With PBEsol on r2SCAN geometries, we obtain for Hf diffusion via vacancies in Ti2CN (I4_1/amd) (ordered alloy, substitutional on the Ti site, paired with a Ti vacancy) (remark: not checked against measurements; activation energies built on it missed their lab check) a migration barrier (along [100]) of 4.79 eV, a upper bound on the migration barrier (in all three dimensions) of 5.34 eV and a top of the highest hop in which the guest moves (above the lowest guest-vacancy pair) of 4.50 eV.